First-principles data

According to DFT-r2SCAN, CoPdSbAs (Pmm2) (+2.4% biaxial strain in the (001) plane) has a distance from Pd to its farthest first-shell neighbor of 2.815 angstrom and a lattice strain perpendicular to the (001) planes of -2.779 %.

According to DFT-PBEsol, ordered Mg0.25Zn0.75O (P3m1) (remark: doubtful: the differences between the cells may be largely numerical noise or rounding) has a harmonic mean of the directional hole effective masses of 0.719 m_0.

According to DFT-PBEsol, Ba2PbTiO6 (barium lead titanium oxide) (Pmm2) (uniaxial ε_[100] = -3.6%, ε⊥ = 0) has an energy difference ΔE with respect to the unstrained lattice of 16.03 meV/atom and an axial stress under uniaxial loading (tensile positive) of -9.493 GPa.

At the DFT-PBEsol level, NbTiN2 (niobium titanium nitride) (R3m) shows a mean atomic volume of 12.4 Å³/atom.

Measurements on unstrained LaRh3 (PuNi3 type, high-temperature form, R-3m) find a = 5.326, c = 26.46 Å (X-ray diffraction). According to DFT-PBEsol, LaRh3 (R-3m) (-2% uniaxial strain along [11-20]) has a cell parameter along the c axis of 26.38 angstrom, a theoretical density of 10.61 g/cm^3, a nearest-neighbor distance averaged over all atoms of 2.704 angstrom, a minimum first-shell distance around Rh of 2.582 angstrom, a distance from Rh to its farthest first-shell neighbor of 2.756 angstrom and a mean transverse normal strain of 0.764 %.

At the SCAN level, the V-Fe-Au compound V6FeAu (Pm-3) shows a mean density of states in a window of roughly ±0.2 eV centred on EF of 0.949 states/eV per atom.

According to DFT-PBE, Sn2SeTe (R-3m) has an incompressibility of 45 GPa.

According to PET-MAD-S 1.6 (machine-learned potential), ScGaAl2N4 (scandium gallium aluminum nitride) (Pm) has a heat of formation of -1.41 eV atom⁻¹.